Computed values

r2SCAN linear response predicts that Fe4BaO7 (space group P312) has a magnon bandwidth from linear-response theory of 179 meV, a Curie-Weiss temperature from linear response of -1270 K and a magnon velocity from linear response of 41.9 km/s. r2SCAN linear response predicts that CsTiCl4 (space group Cmcm) has a magnon bandwidth from linear-response theory of 54 meV, a Curie-Weiss temperature from linear response of -103 K and a magnon velocity from linear response of 29.8 km/s.